Simulation summary

At the PBE+U level, CoCrLi₂O₄ [Imma] shows a formation energy per atom of -2.1 eV per atom. According to rSCAN, Na5Sr2As3 [I4/mmm] (remark: doubtful: it includes the strain energy of another functional's geometry) has a formation energy per atom of -0.7 eV per atom. At the DFT (PBE) level, CrNb₄Si₃ [I4/mcm] shows a formation energy per atom of -0.6 eV per atom. At the DFT-LDA level, Al₂NP [Amm2] (remark: doubtful: it includes the strain energy of another functional's geometry) shows a formation energy per atom of -0.4 eV per atom. According to DFT (PBEsol), ordered ScIn₀.₅Ga₀.₅S₃ [P-6m2] has a formation energy per atom of -1.1 eV per atom. At the DFT (PBEsol) level, HINa₂O [Pnma] shows a formation energy per atom of -1.4 eV per atom. According to r2SCAN meta-GGA, hexagonal BaTiS3 [P63/mmc] has a formation energy per atom of -2.0 eV per atom. At the PET-OMat-S (machine-learned potential) level, FeMnNi₉Pt [Amm2] shows a formation energy per atom of -0.1 eV per atom. At the DFT (PBE) level, ScZn₂ [I4₁/amd] shows a formation energy per atom of -0.2 eV per atom. According to DFT (PBE), AsK₆NbSe₈ [R3] has a formation energy per atom of -1.0 eV per atom. At the TPSS level, ordered K₀.₅Li₀.₅NbO₃ [R32] (remark: doubtful: it includes the strain energy of another functional's geometry) shows a formation energy per atom of -2.3 eV per atom. According to PET-OMat-S (machine-learned potential), ordered Ta₀.₅Nb₀.₅C [Pmma] has a formation energy per atom of -0.4 eV per atom. According to optB88-vdW, ordered LiTa₀.₅Nb₀.₅O₃ [R-3] (remark: doubtful: it includes the strain energy of another functional's geometry) has a formation energy per atom of -2.9 eV per atom. According to PBE+D3(BJ), LiMg [P-6m2] has a formation energy per atom of -0.1 eV per atom. At the revPBE level, AgAlLa₄Sn₂ [C2/m] shows a formation energy per atom of -0.5 eV per atom. According to DFT (PBEsol), ordered Ba₀.₅Sr₀.₅Ti₀.₅Zr₀.₅O₃ [Pmmm] has a formation energy per atom of -3.3 eV per atom. According to revPBE, Ge₂RuSc [Fm-3m] has a formation energy per atom of -0.4 eV per atom. At the PBE+U level, Cr₂K₄NiO₆ [C2/m] shows a formation energy per atom of -1.6 eV per atom. At the MACE-MPA-0 (machine-learned potential) level, Al₃N₄Ti [Pm] shows a formation energy per atom of -1.4 eV per atom. According to r2SCAN meta-GGA, ordered Hf₀.₅Ti₀.₅N [P4/mmm] (remark: doubtful: it includes the strain energy of another functional's geometry) has a formation energy per atom of -2.0 eV per atom. According to PET-OMat-S (machine-learned potential), NbReS₄ [P-6m2] (remark: doubtful: it includes the strain energy of another functional's geometry) has a formation energy per atom of -0.6 eV per atom. According to RPBE, AlGaN₃Y [Imm2] has a formation energy per atom of -0.8 eV per atom. At the DFT (PBE) level, Ba₂BiNbO₆ [Amm2] shows a formation energy per atom of -2.4 eV per atom. According to DFT (PBE), ordered BaZr₀.₅Ti₀.₅O₃ [Amm2] (remark: doubtful: it includes the strain energy of another functional's geometry) has a formation energy per atom of -3.2 eV per atom.